Computed values

Zr3C2N in P-3m1 | HSEsol+SOC | mean atomic volume: 12.4 Å3/atom